DFT (PBE) run on NbWMo (Fmm2), (010) surface, 6.8 Å film finished: vacuum work function = 4.69 eV